Computed values

Task: estimate the r²SCAN+rVV10 result for Tl2SrUS4 (P2/m).
Answer: number of electrons in occupied 3p states per S atom 4.7 and centre of gravity of the occupied S 3p states with respect to the top of the valence band -2.81 eV

Task: estimate the DFT (r2SCAN) result for Tb5S7 (C2/m).
Answer: shear elastic modulus 41.4 GPa, modulus of elasticity 107 GPa, Poisson's ratio 0.29, theoretical density 6.10 g/cm3, inverse volume compressibility 83.4 GPa and A^U 0.41

Task: estimate the DFT (r2SCAN) result for MgHgS2 (Cm).
Answer: non-SOC r2SCAN band gap 1.48 eV

Q: What does DFT (r2SCAN) give for Ca2Al7 (R-3m)?
A: The C11 is 106 GPa, the C12 is 35.7 GPa, the C13 is 44.4 GPa, the C33 is 124 GPa, the C44 is 31.1 GPa and the C14 is -3.8 GPa.